Crystal, Case, Theory, Remark, Mean length of the bonds involved in the stretch [Å], Cartesian IFC between the bonded atoms in the bond direction [eV/Å²]
"SiO2(101) (α-cristobalite, 4.9 single silanols/nm²)", "band of the Hf-O stretch of OH bonded to Hf (mixed with the Hf-O stretch of O bonded to Hf and Ti; Hf-O stretch of OH bonded to Hf and Ti; one mode per cell) at the reacting site after the step Hf-O-H* + TiCl4 → Hf-O-TiCl3* + HCl (earlier: HfCl4 binds at O-H and loses Cl as HCl, then H2O replaces the grafted group's Cl with OH, releasing HCl (three times)), 1.6 nm² surface cell", r²SCAN+rVV10, the product may have lower forms, 1.957, 20.3